Crystal, Symmetry, System, Method, Remark, Result
Cu, Fm-3m, "step along [010] on the (100) surface, unreconstructed, one layer high, from the vicinal (301) surface with terraces 5.3 Å wide", r2SCAN+rVV10 on rescaled PBEsol geometries, this method missed its lab check, energy to form one repeat length of step edge 335 meV; step energy per unit length 93.8 meV/Å
MoSi₂, -, "surface step with line direction [11̄1] on the (110) plane, C11b structure, unreconstructed, one layer high, from the vicinal (3 2 -1) surface with terraces 9.8 Å wide, second lowest-energy edge termination in PBEsol at midway chemical potentials, whose least coordinated atom is Si with 5 neighbours, with 1 more Si atom per period than the crystal and its terraces would have", PBEsol, the same calculation in r2SCAN+rVV10 missed its lab check, step formation energy per period at chemical potentials midway between the elemental limits 778 meV; step energy per unit length at chemical potentials midway between the pure-element limits 172.4 meV/Å; step energy per repeat unit under Mo-rich conditions (Δμ_Mo = 0 relative to elemental Mo) 1231 meV; step energy per repeat unit under Si-rich conditions (Δμ_Si = 0 relative to elemental Si) 326 meV
cubic Ir, No. 225, "close-packed B-type step (triangular microfacet) on the (111) surface, unreconstructed, one layer high, from the vicinal (553) surface with terraces 10.2 Å wide", LDA on rescaled PBEsol geometries, the same calculation in r2SCAN+rVV10 missed its lab check, energy to form one repeat length of step edge 681 meV; step energy per unit length 251.8 meV/Å
cubic RuAl, No. 221, "step along [011] on the Al-terminated (100) surface, unreconstructed, one layer high, from the vicinal (5 -1 1) surface with terraces 10.5 Å wide, third lowest-energy edge termination in PBEsol at midway chemical potentials, whose least coordinated atom is Al with 7 neighbours, with 1 fewer Al atom per period than the crystal and its terraces would have", r2SCAN+rVV10 on rescaled PBEsol geometries, "this method missed its lab check; run without spin, though a magnetic state lies lower", step formation energy per period at chemical potentials midway between the elemental limits 2380 meV; step energy per unit length at chemical potentials midway between the pure-element limits 564.5 meV/Å; step energy per repeat unit under Ru-rich conditions (Δμ_Ru = 0 relative to elemental Ru) 1679 meV; step energy per repeat unit under Al-rich conditions (Δμ_Al = 0 relative to elemental Al) 3080 meV
CoSi₂, -, "close-packed B-type step (triangular microfacet) on the (111) surface, fluorite structure, unreconstructed, terrace ending in a whole Si-Co-Si layer, one layer high, from the vicinal (553) surface with terraces 14.1 Å wide, third lowest-energy edge termination in PBEsol at midway chemical potentials, whose least coordinated atom is Co with 4 neighbours, with 1 fewer Si atom per period than the crystal and its terraces would have", r2SCAN+rVV10 on rescaled PBEsol geometries, "this method missed its lab check; run without spin, though a magnetic state lies lower", step formation energy per period at chemical potentials midway between the elemental limits 1546 meV; step energy per unit length at chemical potentials midway between the pure-element limits 412.0 meV/Å; step energy per repeat unit under Co-rich conditions (Δμ_Co = 0 relative to elemental Co) 1222 meV; step energy per repeat unit under Si-rich conditions (Δμ_Si = 0 relative to elemental Si) 1871 meV
Mo, Im-3m, "step along [1-11] on the (110) surface, unreconstructed, one layer high, from the vicinal (3 2 -1) surface with terraces 6.4 Å wide", r2SCAN+rVV10 on rescaled PBEsol geometries, this method missed its lab check, energy to form one repeat length of step edge 478 meV; step energy per unit length 175.4 meV/Å
cubic TiN, No. 225, "open-type step running in the [112̄] direction on the (111) facet with nitrogen termination, unreconstructed, one layer high, from the vicinal (375) surface with terraces 7.4 Å wide, second lowest-energy edge termination in PBEsol at midway chemical potentials, whose least coordinated atom is N with 2 neighbours, stoichiometric", LDA on rescaled PBEsol geometries, the same calculation in r2SCAN+rVV10 missed its lab check; may include a rearrangement that the flat terrace's cell can't make; the unreconstructed terrace may be unstable against steps, energy to form one repeat length of step edge 1018 meV; step energy per unit length 198.8 meV/Å
cubic NiAl, No. 221, "surface step with line direction [11̄0] on the (110) plane, unreconstructed, one layer high, from the vicinal (3 3 -1) surface with terraces 8.6 Å wide, second lowest-energy edge termination in PBEsol at midway chemical potentials, whose least coordinated atom is Ni with 7 neighbours, with 0.5 fewer Al atoms per period than the crystal and its terraces would have", PBEsol, the same calculation in r2SCAN+rVV10 missed its lab check, step formation energy per period at chemical potentials midway between the elemental limits 905 meV; step energy per unit length at chemical potentials midway between the pure-element limits 223.5 meV/Å; step energy per repeat unit under Ni-rich conditions (Δμ_Ni = 0 relative to elemental Ni) 565 meV; step energy per repeat unit under Al-rich conditions (Δμ_Al = 0 relative to elemental Al) 1245 meV
cubic Rh, No. 225, "open [112̄] step on the (111) surface, unreconstructed, one layer high, from the vicinal (465) surface with terraces 13.3 Å wide", RPBE on rescaled PBEsol geometries, the same calculation in r2SCAN+rVV10 missed its lab check, energy to form one repeat length of step edge 848 meV; step energy per unit length 180.0 meV/Å
Al, Fm-3m, "step along [010] on the (100) surface, unreconstructed, one layer high, from the vicinal (301) surface with terraces 6.0 Å wide", r2SCAN+rVV10 on rescaled PBEsol geometries, this method missed its lab check, energy to form one repeat length of step edge 250 meV; step energy per unit length 62.8 meV/Å
cubic W, No. 229, "surface step with line direction [11̄0] on the (110) plane, unreconstructed, one layer high, from the vicinal (3 3 -2) surface with terraces 4.7 Å wide", LDA on rescaled PBEsol geometries, the same calculation in r2SCAN+rVV10 missed its lab check, energy to form one repeat length of step edge 1022 meV; step energy per unit length 230.0 meV/Å
NiSi2, -, "A step (close-packed, with a square microfacet) on the (111) surface, fluorite structure, unreconstructed, terrace ending in a whole Si-Ni-Si layer, one layer high, from the vicinal (335) surface with terraces 12.1 Å wide, lowest-energy edge termination in PBEsol at midway chemical potentials, whose least coordinated atom is Si with 5 neighbours, stoichiometric", PBEsol, the same calculation in r2SCAN+rVV10 missed its lab check, energy to form one repeat length of step edge 750 meV; step energy per unit length 196.8 meV/Å
Al₃Sc, -, "close-packed B-type step (triangular microfacet) on the (111) surface, L12 structure, unreconstructed, one layer high, from the vicinal (332) surface with terraces 13.3 Å wide, lowest-energy edge termination in PBEsol at midway chemical potentials, whose least coordinated atom is Al with 7 neighbours, with 0.33 fewer Sc atoms per period than the crystal and its terraces would have", RPBE on rescaled PBEsol geometries, the same calculation in r2SCAN+rVV10 missed its lab check, step formation energy per period at chemical potentials midway between the elemental limits 565 meV; step energy per unit length at chemical potentials midway between the pure-element limits 96.6 meV/Å; step energy per repeat unit under Al-rich conditions (Δμ_Al = 0 relative to elemental Al) 275 meV; step energy per repeat unit under Sc-rich conditions (Δμ_Sc = 0 relative to elemental Sc) 855 meV
Ta, Im-3m, "step along [001] on the (110) surface, unreconstructed, one layer high, from the vicinal (320) surface with terraces 11.6 Å wide", RPBE on rescaled PBEsol geometries, the same calculation in r2SCAN+rVV10 missed its lab check, energy to form one repeat length of step edge 386 meV; step energy per unit length 115.7 meV/Å
hexagonal Ru, No. 194, "step running along [1̄21̄0] that results from misorientation towards (0001) on the (101̄1) surface, unreconstructed, terrace ending in a close pair of planes, one layer high, from the vicinal (10-12) surface with terraces 6.0 Å wide, lowest-energy edge termination in PBEsol, whose least coordinated atom is Ru with 7 neighbours", r2SCAN+rVV10 on rescaled PBEsol geometries, "this method missed its lab check; depends on the convention for the terraces' area, here their perpendicular projection", energy to form one repeat length of step edge 403 meV; step energy per unit length 149.2 meV/Å
cubic Pb, No. 225, "surface step with line direction [011] on the (100) plane, unreconstructed, one layer high, from the vicinal (9 -1 1) surface with terraces 15.7 Å wide", RPBE on rescaled PBEsol geometries, the same calculation in r2SCAN+rVV10 missed its lab check; not converged with the slab's thickness or the k-mesh, energy to form one repeat length of step edge 52 meV; step energy per unit length 14.5 meV/Å